Computed values

Within DFT-LDA, GeGa₂Te₄ (R3̄m) is found to have a N(E) within ~0.2 eV of E_F of 0.367 states/eV per atom.
orthorhombic beta-lithium aluminate was studied in DFT (PBEsol) (remark: without LO-TO splitting), where its highest optical phonon frequency at Γ equals 806 cm-1.
Within DFT (PBE), SrHfSb₂Se₂ (P4mm) (remark: without LO-TO splitting) is found to have a highest optical phonon frequency at Γ of 172 cm-1.
TiIr₂Al (P4/mmm) was studied in RPBE, where its formation energy per atom equals -0.89 eV per atom.
Within DFT (PBEsol), cubic strontium stannate (Pm3̄m) (keeping the BaSnO₃ lattice) (remark: without LO-TO splitting) is found to have a highest optical phonon frequency at Γ of 625 cm-1.
SrPbCl4 (R-3m) (+3% uniaxial strain along [11-20]) was studied in DFT (PBE), where its E_strain equals 1.992 meV/atom and its σ_uniaxial (tensile > 0) equals 0.734 GPa.
ZnTiBr₆ (R3̄) was studied in PET-MAD-S 1.6 (machine-learned potential), where its atomic volume equals 26.4 Å3/atom.
TaGa3 (I4/mmm) (+1% biaxial strain in the (001) plane) was studied in PET-OMAD-S (machine-learned potential), where its E_strain equals 2.797 meV/atom and its ⟨σ_∥⟩ (tension positive) equals 2.806 GPa.